First-principles data

Calculations on a (010) film of Nb5Ni (about 13 Å thick ({110} on the underlying cubic axes), with Ta for the outermost Nb) with DFT-HSE06 yield an electronic DOS in a window of about ±0.2 eV centered on the Fermi energy of 0.900 states/eV per atom.
With r²SCAN+rVV10, we obtain for a (001)-oriented surface of V4Rh4Co (I4/mmm) (3.6 Å slab) an electronic DOS in a window of about ±0.2 eV centered on the Fermi energy of 1.442 states/eV per atom.
Calculations on a (100)-oriented surface of Hf4RuRh3 (I4/mmm) (9.0 Å slab) with HISS yield an electronic DOS in a window of about ±0.2 eV centered on the Fermi energy of 0.416 states/eV per atom.
With DFT-HSE06, we obtain for a (010)-oriented surface of Sr5Si4 (C2/m) (7.2 Å slab) an electronic DOS in a window of about ±0.2 eV centered on the Fermi energy of 0.441 states/eV per atom.
With DFT-PBEsol, we obtain for a (001) film of NiSi (thickness ≈ 8 Å, Ti substituted for the outermost Ni) an electronic DOS in a window of about ±0.2 eV centered on the Fermi energy of 0.694 states/eV per atom.
Calculations on a (001)-oriented surface of Hf2Sb (I4/mmm) (9.4 Å slab) with DFT-r2SCAN yield an electronic DOS in a window of about ±0.2 eV centered on the Fermi energy of 1.355 states/eV per atom.
With DFT-HSE06, we obtain for a (110)-oriented surface of Ta5Pt (C2/m) (9.5 Å slab) an electronic DOS in a window of about ±0.2 eV centered on the Fermi energy of 0.582 states/eV per atom.
Calculations on ordered Hf1.5Zr0.5CN (C2/m) with r²SCAN+SOC yield an electronic DOS in a window of about ±0.2 eV centered on the Fermi energy of 0.225 states/eV per atom.
Calculations on a (11-20)-oriented surface of Mg4IrPtSi2 (P-6m2) (10.5 Å slab) with DFT-r2SCAN yield an electronic DOS in a window of about ±0.2 eV centered on the Fermi energy of 0.265 states/eV per atom.
With DFT-r2SCAN, we obtain for a (001)-oriented surface of V3Mo (Cmcm) (4.3 Å slab) an electronic DOS in a window of about ±0.2 eV centered on the Fermi energy of 1.382 states/eV per atom.
With DFT-PBEsol, we obtain for Y2NiZn (Fm-3m) an electronic DOS in a window of about ±0.2 eV centered on the Fermi energy of 0.574 states/eV per atom and an average Fermi velocity of 4.119 10⁵ m/s.
With r²SCAN+SOC, we obtain for a (110)-oriented surface of Mg3La4Ge (P4/mmm) (8.3 Å slab) an electronic DOS in a window of about ±0.2 eV centered on the Fermi energy of 0.913 states/eV per atom.
With DFT-r2SCAN, we obtain for the (100) surface of IrSn4 (P4/nbm) (12.7 Å film) (remark: doubtful) an electronic DOS in a window of about ±0.2 eV centered on the Fermi energy of 0.480 states/eV per atom.
With DFT-r2SCAN, we obtain for the (100) surface of Mg2Pd5Al (Pbam) (13.5 Å film) an electronic DOS in a window of about ±0.2 eV centered on the Fermi energy of 0.303 states/eV per atom.
With MGGAC, we obtain for a (100)-oriented surface of BaScSi (P4/nmm) (9.5 Å slab) an electronic DOS in a window of about ±0.2 eV centered on the Fermi energy of 1.170 states/eV per atom.
With DFT-PBEsol, we obtain for a (110)-oriented surface of MnPd4Al5 (P4/mmm) (6.4 Å slab) an electronic DOS in a window of about ±0.2 eV centered on the Fermi energy of 0.500 states/eV per atom, a spin polarization near EF of -12.57 % and a maximum local spin moment of 2.903 μ_B.
With r²SCAN-L, we obtain for Hf2NbCN2 (I4mm) an electronic DOS in a window of about ±0.2 eV centered on the Fermi energy of 0.310 states/eV per atom.
With DFT-PBEsol, we obtain for a (001) film of VCuAl (around 8 Å in thickness) an electronic DOS in a window of about ±0.2 eV centered on the Fermi energy of 0.596 states/eV per atom.
With DFT-HSE06, we obtain for the (100) surface of LaIr2GeSi (I4mm) (12.4 Å film) an electronic DOS in a window of about ±0.2 eV centered on the Fermi energy of 0.259 states/eV per atom.
With DFT-HSE06, we obtain for a (001)-oriented surface of Ni2SeTe2 (P-1) (14.9 Å slab) an electronic DOS in a window of about ±0.2 eV centered on the Fermi energy of 0.467 states/eV per atom.
With DFT-HSE06, we obtain for the (100) surface of CoSn2 (I4/mcm) (9.4 Å film) an electronic DOS in a window of about ±0.2 eV centered on the Fermi energy of 0.470 states/eV per atom.
Calculations on a (0001)-oriented surface of Ta4Mo3 (R-3m) (19.6 Å slab) with r²SCAN-L yield an electronic DOS in a window of about ±0.2 eV centered on the Fermi energy of 0.820 states/eV per atom.
Calculations on a (11-20)-oriented surface of ordered ScTe0.5Se0.5 (P-6m2) (9.7 Å slab) with rev-vdW-DF2 yield an electronic DOS in a window of about ±0.2 eV centered on the Fermi energy of 0.849 states/eV per atom.
With HSE12s, we obtain for a (100)-oriented surface of Sc5SnTe5 (C2/m) (12.2 Å slab) an electronic DOS in a window of about ±0.2 eV centered on the Fermi energy of 0.354 states/eV per atom.